Computed values

Crystal & Space group & Case & Functional & Remark & Result \\
\hline
rutile O$_2$Ti & - & Ir$_\text{Ti}$ & r²SCAN with HSE06 band edges & further charges may be stable & zero-phonon line energy E$_{ZPL}$ for capture of an electron by the defect with charge +1 1.77 eV; reorganization energy for electron capture by the q = +1 defect 0.53 eV; mean phonon energy of the q → q − 1 electron-capture transition with q = +1 81 meV; peak emission energy E$_{em}$ for electron capture at charge +1 (if radiative) 1.24 eV; luminescence band width at 300 K for capture of an electron by the defect with charge +1 0.51 eV \\
SSe$_2$Zn$_3$ & Cc & Se$_\text{i}$ & r²SCAN with HSE06 band edges & - & zero-phonon line energy E$_{ZPL}$ for capture of an electron by the defect with charge +1 2.14 eV; reorganization energy for electron capture by the q = +1 defect 0.28 eV; mean phonon energy of the q → q − 1 electron-capture transition with q = +1 34 meV; peak emission energy E$_{em}$ for electron capture at charge +1 (if radiative) 1.85 eV \\
zincblende AsGa & F$\bar{4}$3m & As$_\text{Ga}$ & HSE06 & - & zero-phonon line (ZPL) for hole capture at q = 0 0.81 eV; Franck–Condon relaxation energy on hole trapping by the 0 charge state 0.19 eV; avg. phonon energy (h⁺ capture at q = 0) 25 meV; free-to-bound emission peak (radiative hole capture, initial q = 0) 0.62 eV; emission linewidth at 300 K for hole capture by the 0 charge state 0.24 eV \\
tetragonal O$_3$PbTi & - & Va$_\text{O}$, at (0.5, 0.5, 0.84) on the 1b Wyckoff position & DD-RSH-CAM & further charges may be stable & zero-phonon line (ZPL) for hole capture at q = +1 2.43 eV; classical hole capture barrier (q = +1) 0.24 eV; free-to-bound emission peak (radiative hole capture, initial q = +1) 1.13 eV \\
natrotantite (Na$_2$O$_{11}$Ta$_4$) & - & W$_\text{Ta}$, at (0, 0, 0) on the 6b Wyckoff position & r²SCAN with HSE06 band edges & - & zero-phonon line (ZPL) for hole capture at q = 0 4.07 eV; Franck–Condon relaxation energy on hole trapping by the 0 charge state 0.86 eV; avg. phonon energy (h⁺ capture at q = 0) 92 meV; lower limit of the Huang-Rhys parameter for hole capture at q = 0 9.3; classical hole capture barrier (q = 0) 3.00 eV; free-to-bound emission peak (radiative hole capture, initial q = 0) 3.21 eV \\
CaBi2O4 & C2/c & interstitial O & r²SCAN with HSE06 band edges & - & zero-phonon line (ZPL) for hole capture at q = -2 1.87 eV \\
γ-GaSe & R3m & Va$_\text{Se}$, Wyckoff position 3a (0, 0, 0.48) & DD-RSH-CAM & further charges may be stable & zero-phonon line (ZPL) for hole capture at q = -1 1.44 eV; Franck–Condon relaxation energy on hole trapping by the -1 charge state 0.46 eV; avg. phonon energy (h⁺ capture at q = -1) 19 meV; lower limit of the Huang-Rhys parameter for hole capture at q = -1 24.2; classical hole capture barrier (q = -1) 0.52 eV; free-to-bound emission peak (radiative hole capture, initial q = -1) 0.98 eV \\
wolframite InTaO4 & P2/c & W on Ta's site & r²SCAN with HSE06 band edges & - & zero-phonon line (ZPL) for hole capture at q = 0 4.16 eV; Franck–Condon relaxation energy on hole trapping by the 0 charge state 0.85 eV; avg. phonon energy (h⁺ capture at q = 0) 86 meV; lower limit of the Huang-Rhys parameter for hole capture at q = 0 9.9; classical hole capture barrier (q = 0) 3.21 eV; free-to-bound emission peak (radiative hole capture, initial q = 0) 3.30 eV \\
Al$_2$As$_4$Ca$_3$ & C2/c & Al$_\text{As}$, 8f (0.11, 0.33, 0.48) & r²SCAN with HSE06 band edges & - & zero-phonon line energy E$_{ZPL}$ for capture of an electron by the defect with charge 0 1.12 eV; reorganization energy for electron capture by the q = 0 defect 0.36 eV; mean phonon energy of the q → q − 1 electron-capture transition with q = 0 27 meV; HR factor S, lower limit (e⁻ capture, charge state 0) 13.2; classical barrier for electron capture by multiphonon emission at a center of charge 0 0.41 eV; peak emission energy E$_{em}$ for electron capture at charge 0 (if radiative) 0.76 eV \\
Ba$_3$O$_{18}$P$_4$V$_2$ & P$\bar{1}$ & Mn$_\text{V}$ & r²SCAN with HSE06 band edges & further charges may be stable & zero-phonon line (ZPL) for hole capture at q = -1 1.87 eV \\
B1 CdO & - & Ni$_\text{Cd}$ & HSE06 & further charges may be stable & zero-phonon line energy E$_{ZPL}$ for capture of an electron by the defect with charge +2 0.49 eV; reorganization energy for electron capture by the q = +2 defect 1.22 eV; mean phonon energy of the q → q − 1 electron-capture transition with q = +2 48 meV; HR factor S, lower limit (e⁻ capture, charge state +2) 25.2; classical barrier for electron capture by multiphonon emission at a center of charge +2 0.11 eV \\
Ca$_4$O$_9$Ta$_2$ & P2$_1$/c & W$_\text{Ta}$, crystallographic site 4e, x/a = 0.33, y/b = 0.51, z/c = 0.16 & r²SCAN with HSE06 band edges & further charges may be stable & zero-phonon line (ZPL) for hole capture at q = 0 4.24 eV \\